Simulation summary

Calculations on an extra Co atom in amorphous Y2O3 (charge 0, mean over cells) with DFT-r2SCAN (remark: not checked against measurements; a learned potential made the glass) yield a diffusion barrier for 10 Å of travel starting at the global-minimum site of 2.43 eV. Calculations on an extra Ga atom in amorphous SiOₓ with x = 1.75 (+1 charge state, average over supercells) with HSE06 on r2SCAN geometries (remark: not checked against measurements; the glass is a bond-switching model) yield a diffusion barrier for 10 Å of travel starting at the global-minimum site of 0.65 eV. Calculations on Hf_i in a-SiN:H ([H] = 20 at.%) (0 charge state, average over supercells) with DD-PBE0 on r2SCAN geometries (remark: not checked against measurements; the glass is a bond-switching model; a saddle is unconfirmed; a lower path may be missing; charge or spin leaves the guest in some cells; an electronic state is unsure; the glass settles at the lowest site, which raises the barrier) yield a diffusion barrier for 10 Å of travel starting at the global-minimum site of 6.58 eV. With DD-PBE0 on r2SCAN geometries, we obtain for an added Y atom in a-TiO2 (+3 charge state, average over supercells) (remark: not checked against measurements; a learned potential made the glass; a lower path may be missing) a diffusion barrier for 10 Å of travel starting at the global-minimum site of 3.28 eV.